Calculated properties

Within r²SCAN, PbSnZnRh4Fe (I-4m2, tetragonal) is found to have a net moment of 0.52 μB/atom.

Within GGA-PBEsol, Cu4Si2SeS5 (Cm, monoclinic) is found to have a volume of 17.7 Å³/atom.

AgIr2Mg6 (P-3m1, trigonal) was studied in r²SCAN, where its lattice constant a equals 4.558 Å and its lattice constant c equals 8.488 Å.

The point defect Hg_Zn in ZnCu2Zr2 (P4/mbm, tetragonal) (1 of 6 replaced) was studied in PET-OMat-S (machine-learned potential), where its substitution energy equals 0.01 eV.